First-principles data

| Crystal | Space group | Functional | Volume [Å³ per atom] |
|---|---|---|---|
| Hf3NbO8 | C222 | PBEsol | 13.6 |